Simulation summary

formula	case	functional	remark	¹⁷O C_Q [MHz]
amorphous InGaZnO4	O atom (bonded to 2 In and 1 Ga at 1.91 to 2.07 Å), defect-free, quenched sample 5	LAK on r2SCAN geometries	such values missed their lab check; a learned potential made the glass	5.80